Simulation summary

[DFT-PBEsol] hexagonal MnLa4OSe6 (space group P6_3mc), antimony dopant on a selenium site (5-fold site), 1 in 12: unit-cell edge length a = 9.649 Å, c-axis length = 7.013 Å, mean distance between the dopant and its 5 nearest neighbours = 2.990 Å, relative variation of the volume per atom = 1.173 %
[DFT (r2SCAN)] Hf4Zr3C7 (space group Cm), B substituting for C (site 4 of 7), 1 in 21: unit-cell edge length a = 5.729 Å, unit-cell edge length b = 3.308 Å, c-axis length = 19.01 Å, mean distance between the dopant and its 6 nearest neighbours = 2.384 Å, relative variation of the volume per atom = 0.466 %